[r2SCAN] tetragonal Ag₂CdSiO₄ (I-4) (remark: without LO-TO splitting): highest optical phonon frequency at Γ = 862 1/cm
[PBEsol+U] CoUS3 (Pnma) (remark: without LO-TO splitting): highest optical phonon frequency at Γ = 371 1/cm
[r2SCAN] monoclinic MnFe₃Te₄ (Cm) (remark: without LO-TO splitting): highest optical phonon frequency at Γ = 225 1/cm
[r2SCAN] HoTl (Pm-3m) (remark: without LO-TO splitting): highest optical phonon frequency at Γ = 82 1/cm
[r2SCAN] monoclinic Na₄Li₅(BO₃)₃ (C2/c) (remark: without LO-TO splitting): highest optical phonon frequency at Γ = 1346 1/cm
[r2SCAN] hexagonal Ba₃CrS₅ (P6₃/mcm) (remark: has imaginary modes; without LO-TO splitting): highest optical phonon frequency at Γ = 304 1/cm
[r2SCAN] monoclinic C2S (P2₁/c) (remark: without LO-TO splitting): highest optical phonon frequency at Γ = 1004 1/cm
[r²SCAN+rVV10] orthorhombic Ba₂HgS₃ (Pnma) (remark: without LO-TO splitting): highest optical phonon frequency at Γ = 290 1/cm
[r2SCAN] cubic Sr₄Zn₆F₁₉ (I23) (remark: without LO-TO splitting): highest optical phonon frequency at Γ = 406 1/cm
[r2SCAN] Zr2Ag (I4/mmm) (remark: without LO-TO splitting): highest optical phonon frequency at Γ = 204 1/cm
[r2SCAN] monoclinic Ga₄SnS₇ (Pc) (remark: without LO-TO splitting): highest optical phonon frequency at Γ = 405 1/cm
[r2SCAN] tetragonal SnGe₂O₄ (P4₂/mbc) (remark: without LO-TO splitting): highest optical phonon frequency at Γ = 657 1/cm
[r2SCAN] tetragonal MgZn₃S₄ (I-42m) (remark: without LO-TO splitting): highest optical phonon frequency at Γ = 369 1/cm
[r²SCAN+rVV10] orthorhombic SrY₂Se₄ (Cmcm) (remark: without LO-TO splitting): highest optical phonon frequency at Γ = 232 1/cm
[r2SCAN] orthorhombic In₃GaO₆ (Cmc2₁) (remark: has imaginary modes; without LO-TO splitting): highest optical phonon frequency at Γ = 692 1/cm
[r²SCAN+rVV10] orthorhombic Sr₃AlAs₃ (Cmce) (remark: without LO-TO splitting): highest optical phonon frequency at Γ = 354 1/cm
[r²SCAN+rVV10] orthorhombic RbDy₂Cl₇ (Pnma) (remark: without LO-TO splitting): highest optical phonon frequency at Γ = 280 1/cm
[PBEsol+U] Ruddlesden-Popper Sr₃Fe₂O₆ (remark: without LO-TO splitting): highest optical phonon frequency at Γ = 634 1/cm
[r2SCAN] hexagonal Mg₃BeAl₈O₁₆ (P6₃mc) (remark: without LO-TO splitting): highest optical phonon frequency at Γ = 986 1/cm
[r2SCAN] alpha-zirconium oxyphosphate (remark: without LO-TO splitting): highest optical phonon frequency at Γ = 1142 1/cm
[r2SCAN] triclinic RbY(SeO₃)Cl₂ (P-1) (remark: without LO-TO splitting): highest optical phonon frequency at Γ = 862 1/cm
[r2SCAN] moganite-type aluminum orthophosphate (remark: without LO-TO splitting): highest optical phonon frequency at Γ = 1243 1/cm
[r²SCAN+rVV10] rhombohedral In₆Se₃S₂ (R-3m) (remark: without LO-TO splitting): highest optical phonon frequency at Γ = 210 1/cm
[r2SCAN] monoclinic Ag₃ZnF₈ (Cm) (remark: without LO-TO splitting): highest optical phonon frequency at Γ = 530 1/cm